{"formula": "C8H6BrN", "sg": "P-1, triclinic", "xc": "r²SCAN+rVV10", "V_zz at the N nucleus [×10²¹ V/m²]": -7.69, "nitrogen electric field gradient (EFG) asymmetry parameter": 0.18, "size of the N NMR quadrupolar coupling C_Q [MHz]": 3.80, "highest pure quadrupole resonance frequency of nitrogen [MHz]": 3.03, "V_zz at the Br nucleus [×10²¹ V/m²]": 76.5, "bromine electric field gradient (EFG) asymmetry parameter": 0.14}
{"formula": "Nb2Si", "sg": "I4/mcm", "xc": "r2SCAN meta-GGA", "V_zz at the Nb nucleus [×10²¹ V/m²]": -2.31, "niobium electric field gradient (EFG) asymmetry parameter": 0.63, "size of the Nb NMR quadrupolar coupling C_Q [MHz]": 17.9, "highest pure quadrupole resonance frequency of niobium [MHz]": 2.88, "V_zz at the Si nucleus [×10²¹ V/m²]": 4.31, "silicon electric field gradient (EFG) asymmetry parameter": 0.00}
{"formula": "Cs2In2Bi2O", "sg": "C2/m", "xc": "r²SCAN+rVV10", "V_zz at the Cs nucleus [×10²¹ V/m²]": 2.38, "cesium electric field gradient (EFG) asymmetry parameter": 0.85, "size of the Cs NMR quadrupolar coupling C_Q [MHz]": 0.197, "highest pure quadrupole resonance frequency of cesium [MHz]": 0.039, "V_zz at the In nucleus [×10²¹ V/m²]": 3.00, "indium electric field gradient (EFG) asymmetry parameter": 0.10}
{"formula": "Pd3AuSn2", "sg": "P-3m1, trigonal", "xc": "r2SCAN meta-GGA", "V_zz at the Sn nucleus [×10²¹ V/m²]": 9.26, "tin electric field gradient (EFG) asymmetry parameter": 0.00}
{"formula": "Pd8P", "sg": "I4/mmm", "xc": "r2SCAN meta-GGA", "V_zz at the P nucleus [×10²¹ V/m²]": 1.21, "phosphorus electric field gradient (EFG) asymmetry parameter": 0.00}
{"formula": "Cd2OTe", "sg": "I-42d", "xc": "r2SCAN meta-GGA", "V_zz at the Te nucleus [×10²¹ V/m²]": -11.9, "tellurium electric field gradient (EFG) asymmetry parameter": 0.00}
{"formula": "Ag3CuSb3Se8", "sg": "R-3m, rhombohedral", "xc": "r2SCAN meta-GGA", "V_zz at the Ag nucleus [×10²¹ V/m²]": 0.96, "silver electric field gradient (EFG) asymmetry parameter": 0.38, "V_zz at the Cu nucleus [×10²¹ V/m²]": -0.79, "copper electric field gradient (EFG) asymmetry parameter": 0.00, "size of the Cu NMR quadrupolar coupling C_Q [MHz]": 4.21, "highest pure quadrupole resonance frequency of copper [MHz]": 2.11}
{"formula": "BaMg3Zn", "sg": "P21/m, monoclinic", "xc": "r2SCAN meta-GGA", "V_zz at the Ba nucleus [×10²¹ V/m²]": -1.04, "barium electric field gradient (EFG) asymmetry parameter": 0.75, "size of the Ba NMR quadrupolar coupling C_Q [MHz]": 5.93, "highest pure quadrupole resonance frequency of barium [MHz]": 3.23, "V_zz at the Zn nucleus [×10²¹ V/m²]": 2.62, "zinc electric field gradient (EFG) asymmetry parameter": 0.13}